Calculated properties

We ran r²SCAN on CuIr3 in Cmmm (-1.2% uniaxial strain along [100]) and found that its wavenumber of the lowest-lying optical phonon at the Brillouin zone centre (negative if imaginary) is 70.30 1/cm.